formula; symmetry; theory; average distance from U to its 9 nearest neighbors [Å]; average distance from Zr to its 9 nearest neighbors [Å]
Zr3US4Se4; Pm; PBEsol; 2.857; 2.793